| Compound | System | Method | Remark | ⁷¹Ga quadrupolar coupling constant C_Q [MHz] |
|---|---|---|---|---|
| InGaZnO$_{4}$ in a low-density amorphous state at 5.24 g/cm³ | Ga atom (bonded to 4 O; 2.82 Å from the defect) at an O vacancy (charge 0; the missing O was bonded to 1 In, 1 Ga and 1 Zn; nearest metals Zn at 1.7 Å, In at 1.7 Å, Ga at 2.8 Å, In at 3.1 Å and Ga at 3.3 Å) | LAK on r2SCAN geometries | such values missed their lab check; a learned potential made the glass | 19.9 |